Simulation summary

At the DFT (PBEsol) level, the (10-10) surface of Al2Cu in P-3m1 (14.7 Å film) shows a theoretical E_gap of 0.00 eV. In the lab, bulk Al2Cu (Al2Cu type, I4/mcm) shows a band gap of 0 eV (a metal, no gap).